Computed values

Crystal  System  Method  Remark  Intrinsic coercive field from max. dE/dP along the path, forward switching [MV/cm]  Backward-switching intrinsic Ec, from the steepest gradient of the energy–polarization path [MV/cm]
HfO2 (polar orthorhombic, No. 29) doped with Ba and Nb on 6.25% and 12.5% of the cation sites respectively  stress-free, one quasi-random Hf26Nb4Ba2O64 cell, uniform polarization reversal with oxygen crossing the cation planes, through Pbcm  r2SCAN+rVV10  this method missed its lab check; real films switch at far lower fields  13.8  14.8
wurtzite AlN alloyed with Mg and Si at 16.7% and 16.7% of the cation sites, respectively  (0001) film at -1% biaxial strain, one quasi-random Al32Mg8Si8N48 cell, uniform polarization reversal through the layered hexagonal structure  r2SCAN meta-GGA  the same calculation in r2SCAN+rVV10 missed its lab check; real films switch at far lower fields  42.3  42.6
polar orthorhombic (Pca21) HfO2 with Al on 12.5% of the cation sites and W on 6.25% of the cation sites  stress-free, one quasi-random Hf26Al4W2O64 cell, uniform polarization reversal with the polar and spacer layers swapping roles  r2SCAN+rVV10  this method missed its lab check; real films switch at far lower fields  6.7  11.4
Er-substituted polar orthorhombic HfO2 with Er on 6.25% of cation sites and 1.56% of the O sites vacant to compensate it  (111) film at 0% biaxial strain, one quasi-random Hf30Er2O63 cell, uniform polarization reversal with the polar and spacer layers swapping roles  r2SCAN+rVV10  this method missed its lab check; real films switch at far lower fields  14.8  12.3